{"formula": "amorphous oxide of Ga and Zn in the atomic ratio 1:2", "case": "O atom (bonded to 1 Ga and 3 Zn; 3.82 Å from the defect) at an O vacancy holding one H (charge -1; as H on metal; the missing O was bonded to 2 Ga and 1 Zn; nearest metals Zn at 1.8 Å, Ga at 1.9 Å, Ga at 2.1 Å, Zn at 2.7 Å and Ga at 3.4 Å)", "xc": "HSE06 on r2SCAN geometries", "remark": "such values missed their lab check; a learned potential made the glass; metals trap two of the electrons, and in HSE06 such forms are almost never as stable as charge +1", "quadrupole coupling C_Q of ¹⁷O [MHz]": 2.39}
{"formula": "zincblende gallium monoarsenide", "case": "Se_As–v_Ga center, charge -2, atom: Ga with 3 As at 2.45 to 2.46 Å and 1 Se at 2.48 Å, 2.5 Å from the defect", "xc": "HSE06 ΔSCF on r2SCAN geometries", "remark": "such values missed their lab check, which had only other elements; one k-point can split like atoms by about 0.3 eV", "core-level Ga 2p binding-energy shift (relative to the perfect crystal) [eV]": -0.17}
{"formula": "Si-C bond oxidation of SiF3-CH2SiH3 (cluster model for SiC or SiCO) by aqueous H2O2", "case": "stepwise oxidation mechanism, 3 additional explicit waters, etchant concentration 1 mol/L", "xc": "ωB97M-V/C-PCM//B3LYP-D4", "remark": "this method missed its lab check; probably too high, as this functional overestimates saddles with a long O-O bond", "Gibbs energy barrier at 25 °C (largest rise from the reactants or any minimum reached first) [kJ/mol]": 137.8, "log10 of the Eyring rate per bond in s⁻¹ (25 °C, 1 mol/L of etchant)": -11.3}
{"formula": "zincblende indium monophosphide", "sg": "#216", "case": "Be_In–P_In center, charge -1, Cs symmetry, atom: the defect's Be, with 4 P as neighbours", "xc": "r²SCAN", "remark": "further local modes may be missing; the cell may be too small", "single-atom (Einstein) wavenumber (stiffest axis, with all other atoms held) [cm-1]": 437, "single-atom (Einstein) wavenumber (middle axis, with all other atoms held) [cm-1]": 425, "single-atom (Einstein) wavenumber (softest axis, with all other atoms held) [cm-1]": 422}
{"formula": "wurtzite AlN", "sg": "P63mc", "case": "Li on Al's site next to S on N's site, charge 0, spin 1/2, about Cs symmetry, nucleus: Al with 4 N at 1.87 to 1.90 Å, 1.9 Å from the atom with the most spin, mean of 2 alike", "xc": "DD-PBE0 on HSE06 geometries", "remark": "the isotropic part lacks core polarization", "isotropic ²⁷Al hyperfine coupling a [MHz]": -27.0, "axial ²⁷Al hyperfine coupling b (A∥ = a + 2b) [MHz]": 1.20}
{"formula": "bare Ge(100) in the p(2×2) buckled-dimer reconstruction", "case": "N atom (bonded to 2 C and Sn, and to Ge of the surface; one of 2 alike) of intact adsorbed Sn(NMe2)4, surface coverage 0.78 nm⁻²", "xc": "PBEsol ΔSCF on r2SCAN+rVV10 geometries", "remark": "not checked against measurements; at best metastable, as a reacted form is lower; less sure, as electrons probably drifted into a level that the hole pulls down", "core-level N 1s binding-energy shift (relative to N bonded to 2 C and Sn in gaseous Sn(NMe2)4) [eV]": 0.42}
{"formula": "reaction Cu(hfac)2(g) + 2 Zn(C2H5)2(g) → Cu(s) + 2 Zn(C2H5)(hfac)(g) + C2H4(g) + C2H6(g)", "case": "hfac: hexafluoroacetylacetonate", "xc": "ωB97M(2) with measured sublimation enthalpies", "remark": "the same calculation in ωB97M-V missed its lab check", "reaction enthalpy at 298 K [eV]": -2.57}
{"formula": "Si2Cl6 adsorbed on Si-terminated tetragonal MoSi2(112) precovered with 3.0 (Cp) per nm²", "case": "in-plane cell area 1.65 nm²", "xc": "RPBE//rev-vdW-DF2", "remark": "the same calculation in rev-vdW-DF2 missed its lab check on clean surfaces; the search may have missed a lower arrangement of the layer; the clean surface's cell may differ in width", "change in adsorption energy from the clean surface (positive if weaker) [eV]": 0.05}
{"formula": "W(110) with no preadsorbed species", "case": "band of the skeletal bend at C bonded to O, Ru and two W (mixed with the symmetric Ru-C stretch of CH2 bonded to C and Ru; 2 modes per cell) at the reacting site after the step Ru(dmbd)(CO)3 → Ru(dmbd)(CO)2* + CO* (dmbd = 2,3-dimethylbutadiene), in-plane cell area of 1.1 nm²", "xc": "r2SCAN+rVV10", "remark": "such values missed their lab check in r2SCAN+rVV10; the product may have lower forms", "harmonic wavenumber (intensity-weighted mean) [cm-1]": 375, "harmonic wavenumber with D in place of H [cm-1]": 367}
{"formula": "monoclinic zirconium(IV) oxide", "case": "Ta_Zr–v_Zr center, charge -3, atom: O with 1 Ta at 1.89 Å and 1 Zr at 2.00 Å, 1.9 Å from the defect", "xc": "PBEsol ΔSCF on r2SCAN geometries", "remark": "such values missed their lab check", "core-level O 1s binding-energy shift (relative to the same site in the perfect crystal) [eV]": -0.72, "core-level O 1s binding-energy shift (relative to the mean over O's sites in the perfect crystal) [eV]": -0.94}
{"formula": "alpha-aluminum(III) oxide", "case": "N_O–Zn_Al center, charge 0, spin 1, about C1 symmetry, nucleus: O with 4 Al at 1.86 to 1.99 Å, 2.61 Å from the atom with the most spin", "xc": "PBEsol on HSE06 geometries", "isotropic ¹⁷O hyperfine coupling a [MHz]": -4.48, "axial ¹⁷O hyperfine coupling b (A∥ = a + 2b) [MHz]": -5.06, "quadrupole coupling eQVzz/h of ¹⁷O [MHz]": 1.77, "net spin on the atom (in its Voronoi cell) [electrons]": 0.058}
{"formula": "Ti36Al24C40 (amorphous)", "case": "quenched from the melt", "xc": "GGA-PBEsol", "remark": "some light atoms bonded to each other; not fully relaxed; a learned potential made the glass", "shortest distance from Al to the nearest Al [Å]": 2.49, "shortest distance from Al to the nearest Ti [Å]": 2.49, "shortest distance from Al to the nearest C [Å]": 1.92, "shortest distance from Ti to the nearest Ti [Å]": 2.59, "shortest distance from Ti to the nearest C [Å]": 1.95, "shortest distance from C to the nearest C [Å]": 1.39}
{"formula": "cyclo[C(CH2CH3)CH2CH2CH2CH](ads) → cyclo[C(CH2CH3)CH2CH2CHCH](ads) + H(ads) over Al-terminated NiAl (100)", "xc": "optB88-vdW//rev-vdW-DF2", "remark": "the same calculation in rev-vdW-DF2 missed its lab check", "activation barrier from the adsorbed reactant [eV]": 0.86, "energy of the transition state relative to the gas-phase reactant [eV]": -0.94}
{"formula": "polar orthorhombic (Pca21) ZrO2 with Er on 6.25% of the cation sites and compensating vacancies on 1.56% of the O sites", "case": "(001) film at 0% biaxial strain, one quasi-random Zr30Er2O63 cell, lowest unconstrained path found for polarization reversal in 32 formula units", "xc": "GGA-PBEsol", "remark": "not checked against measurements", "switching barrier [meV per formula unit]": 27.7}
{"formula": "Ga_Hf near the a-HfO2/a-In3GaZn2O8 interface", "case": "1.9 Å into the amorphous HfO2 from interface 1, at a site bonded to 8 O, Fermi level at the VBM of amorphous In3GaZn2O8, against α-Ga and hcp Hf", "xc": "r²SCAN", "remark": "one site in one model; not checked against measurements", "formation energy (charge 0) [eV]": 7.23, "formation energy (charge -1) [eV]": 7.36}
{"formula": "H3PO4-facilitated water attack on cluster-modeled SiBN (Si(NH2)3-NHBH2) with Si-N bond rupture in an aqueous medium", "case": "explicit solvation by 3 further H2O, 1 mol dm⁻³ etchant, associative mechanism as an alternative to the lowest route found", "xc": "PBE0-D3(BJ)/SMD//B3LYP-D4", "remark": "this method missed its lab check; ωB97M-V's Si-N barriers are far below those from measured etch rates", "Gibbs energy barrier at 25 °C (largest rise from the reactants or any minimum reached first) [kJ/mol]": 98.4}
{"formula": "protonolysis reaction WO(CH3O)2Cl2(g) + CH3OH(g) → WO(CH3O)3Cl(g) + HCl(g)", "xc": "ωB97X-D3(BJ)", "W-Cl distance (reacting bond in the first reactant) [Å]": 2.32, "W-Cl Mayer bond order (reacting bond in the first reactant)": 0.98, "Hirshfeld charge on the W in the first reactant [e]": 0.77, "H-O distance (reacting bond in the second reactant) [Å]": 0.96, "H-O Mayer bond order (reacting bond in the second reactant)": 0.98}
{"formula": "calcium- and zirconium-codoped wurtzite AlN, with 16.7% and 16.7% of cation sites occupied, respectively", "case": "+3% biaxially strained (0001) film, disorder represented by a single Al32Ca8Zr8N48 SQS, concerted polarization flip through the flat-layered hexagonal structure", "xc": "r2SCAN+rVV10", "mean travel of the anions relative to the cations [Å]": 0.932, "effective charge of an anion over its travel [e]": -3.14}
{"formula": "initially bare Mo(110), then modified (added H: 1.2 per nm²)", "case": "recoil ejection of Mo from the surface, kick along the outward normal to the Mo atom, which has 10 Mo-Mo and 1 Mo-H bonds to the surface and lies 1.11 Å below the highest atom, 0.84 nm² cell at 0 K", "xc": "r²SCAN", "remark": "this method missed its lab check on differences between elements' cohesive energies", "frozen-atom removal energy (to take neutral Mo far away with every atom frozen) [eV]": 7.38}
{"formula": "near-interfacial H_i defect in an a-ZrO2/a-Al2O3 stack", "case": "amorphous ZrO2 layer, 1.6 Å away from interface 2, bonded to 1 oxygen when the charge is +1 and to 2 zirconium when it is -1", "xc": "HSE", "remark": "one site in one model; its depth differs with its charge; this method missed its lab check", "transition level above valence band of amorphous ZrO2 (+1/-1) [eV]": 3.56, "transition level below conduction band of amorphous ZrO2 (+1/-1) [eV]": 1.51, "transition level above valence band of amorphous Al2O3 (+1/-1) [eV]": 3.17, "transition level below conduction band of amorphous Al2O3 (+1/-1) [eV]": 2.27}
{"formula": "CO adsorbed on Si-terminated ZrSi2(021) (axes c < a < b)", "xc": "optB88-vdW//rev-vdW-DF2", "remark": "the same calculation in rev-vdW-DF2 missed its lab check", "adsorption energy (negative if bound) [eV]": -1.12, "formation energy (against CH4(g), H2O(g) and H2(g)) [eV]": 1.52}
{"formula": "Si3N4 on the polar planes of GaN", "case": "N atom (bonded to 2 Si at 1.73 to 1.74 Å and 1 Ga at 1.88 Å; 0.0 Å from the defect's centre; 1.1 Å into the amorphous Si3N4 from the interface at the Ga face (0001) of GaN) at an N dangling bond (backed by two Si and one Ga) (charge -1; 1.1 Å into the amorphous Si3N4 from the interface at the Ga face (0001) of GaN) in a stack", "xc": "PBEsol ΔSCF on HSE06 geometries", "remark": "atoms' shifts narrowly missed their lab check; one small model of the interface; includes this model's interface dipole", "core-level N 1s binding-energy shift (relative to the mean line inside the GaN without the defect) [eV]": -1.43, "initial-state part of the N 1s shift (relative to the mean line inside the GaN without the defect) [eV]": -2.03, "final-state (screening) part of the N 1s shift (relative to the mean line inside the GaN without the defect) [eV]": 0.60}
{"formula": "solid Ti(iPr-amd)(C5Me5)(Et)", "case": "P21/c molecular crystal with 8 formula units in the primitive unit cell", "xc": "PBE0-D4//rev-vdW-DF2", "remark": "the same calculation in rev-vdW-DF2 missed its lab check on differences between like compounds", "static sublimation energy (no vibrations) [kJ/mol]": 100.2, "sublimation enthalpy at 298 K (estimated as the static energy minus 2RT) [kJ/mol]": 95.3, "D4 dispersion part of the static sublimation energy [kJ/mol]": 118.1}
{"formula": "protonolysis reaction Ga(CH3)2(NH2)(g) + NH3(g) → Ga(CH3)(NH2)2(g) + CH4(g)", "xc": "r2SCAN-D4//ωB97X-D3(BJ)", "remark": "the same calculation in ωB97M-V missed its lab check on activation energies", "activation enthalpy at 298 K (from separated reactants, singlet path) [kJ/mol]": 73.4}